First-principles data

Sr2Bi2O2S3(010) surface (C2/m, no. 12), 4.0 Å thick film; GGA-PBEsol; ionization potential: 5.37 eV
Sc3InN4 (Pmmn), (001) surface, 12.7 Å film; HSE; ionization potential: 4.70 eV
RuSe2 (C2/m), sheet, 1 layer; HSE06+D3(BJ) (remark: doubtful: this k-mesh is coarse for a metal); ionization potential: 5.61 eV
HfTiS4(100) surface (P21, no. 4), 5.8 Å thick film; HSE12; ionization potential: 6.02 eV
CdGaSbTe (R3m), (11-20) surface, 6.6 Å film; GGA-PBEsol; ionization potential: 4.95 eV
Mg2CdZn2Se5(100) surface (I-4m2, no. 119), 4.1 Å thick film; GGA-PBEsol; ionization potential: 5.83 eV
YTeBr (Pmmn), sheet, 1 layer; DFT-LDA; ionization potential: 5.65 eV
Al2B2P3As(11-20) surface (P3m1, no. 156), 7.0 Å thick film; r²SCAN; ionization potential: 5.52 eV
CsMnBiCl6(11-20) surface (P312, no. 149), 10.2 Å thick film; AM05; ionization potential: 5.54 eV
HfSn2PtSe8 (Cm, no. 8), two-dimensional crystal, thickness of 2 layers; r2SCAN+D3(BJ); ionization potential: 5.95 eV
AlTiTaO6 (P42nm), (100) surface, 6.9 Å film; AM05; ionization potential: 7.62 eV
BeZnS2(010) surface (Cm, no. 8), 3.6 Å thick film; r2SCAN+D4; ionization potential: 6.67 eV
NiWO4 (P2/c), (110) surface, 7.1 Å film; GGA-PBEsol (remark: not the ground state); ionization potential: 7.06 eV
BaTeO4 (P21/c), (001) surface, 13.5 Å film; MGGAC; ionization potential: 5.74 eV
CaBi2O4(001) surface (C2/m, no. 12), 12.2 Å thick film; WC; ionization potential: 5.50 eV
RaO(11-20) surface (P63/mmc, no. 194), 7.8 Å thick film; HSE; ionization potential: 2.62 eV